Task: estimate the r2SCAN result for a suspended 0.44 nm diameter [100]-oriented nanowire of Mo (Im-3m, no. 229) (3 atoms/cell) (remark: partly reconstructed from the ideal cut; magnetic here, unlike the bulk, perhaps spuriously).
Answer: mean change in bond length on relaxing from the ideal cut -6.1 % and largest distance between nuclei across the wire 2.1 Å

Task: estimate the optB88-vdW//rev-vdW-DF2 result for HCO adsorbed on Ru(0001) (remark: the same calculation in rev-vdW-DF2 missed its lab check; some starts fell apart, so it may be short-lived).
Answer: formation energy (against CH4(g), H2O(g) and H2(g)) 1.13 eV

Q: What does r2SCAN molecular dynamics give for the recoil ejection of GeH2 from the surface of H/Si₀.₅Ge₀.₅(100)-(2×1) (1 H per dimer atom) + HF (2.4 nm⁻²) (kick along the outward normal to the group GeH2 as a whole, which has 1 Ge-Si and 1 Ge-Ge bonds to the surface and whose Ge lies 2.98 Å below the highest atom, 1.22 nm² cell at 0 K, one trajectory after a recoil of 5.64 eV)?
A: The greatest force pulling the GeH2 back is 3.30 eV/Å, the rise of the GeH2 at the greatest force is 1.07 Å, the angle of its flight from the normal (as the GeH2 comes clear) is 5 degrees, the kinetic energy of its lateral motion (as the GeH2 comes clear) is 0.00 eV, the kinetic energy of its rotation and vibration (as the GeH2 comes clear) is 0.05 eV and the kinetic energy of the slab (as the GeH2 comes clear) is 0.81 eV.

Task: estimate the r2SCAN result for Ca_{Al} in wurtzite AlN (P6₃mc, no. 186) (M_tot = 1 μ_B at q = 0, M_tot = 0 μ_B at q = -1) (remark: such energies were too low in their lab check).
Answer: vertical emission energy if radiative (electron capture at charge 0) 3.66 eV, vertical photoionization energy (electron release from charge -1) 4.71 eV, vertical emission energy if radiative (hole capture at charge -1) 0.20 eV and vertical photoionization energy (hole release from charge 0) 1.25 eV

Task: estimate the CCSD(T)//PBE0-D3(BJ) result for the gas-phase reaction Al(CH3CH(CH2)CH3)2(dmap) → Al(dmap) + CH3CH(CH3)CH2CH2CH(CH3)CH3 (dmap: 1-dimethylamino-2-propoxide) (remark: not checked against measurements).
Answer: reaction enthalpy at 298 K 142.9 kJ/mol

Q: What does r2SCAN+rVV10 give for a (001)-cut slab of θ-Al₂O₃ (C2/m) with 6 cationic layers and vacuum on both sides (indexed on a 11.8 × 2.9 × 5.6 Å cell, 2×1 cell, with 2 × (O replaced by 2 F) on each face per 34 Å² cell) (remark: not checked against measurements)?
A: The change from the bulk in the spacing between cation layers 1 and 2 (counted from the surface, mean of both faces) is 0.4 %, the change from the bulk in the spacing between cation layers 2 and 3 (counted from the surface, mean of both faces) is 0.2 % and the change from the bulk in the spacing between cation layers 3 and 4 (counted from the surface, mean of both faces) is 0.0 %.

Q: What does scalar-relativistic LDA give for a neutral Sb atom interacting with a second neutral Sb atom in vacuum (energies in the center-of-mass system, collision at zero impact parameter, lowest state found) (remark: not checked against measurements)?
A: The distance of closest approach (at 1000 eV) is 0.734 Å and the distance of closest approach (at 3000 eV) is 0.530 Å.

Task: estimate the PBE0-D3(BJ)//ωB97X-D3(BJ) result for the reaction Cd(OH)(g) + e⁻ → Cd⁺(g) + OH⁻(g) + e⁻ (remark: not checked against measurements).
Answer: thermochemical threshold energy at 0 K 8.55 eV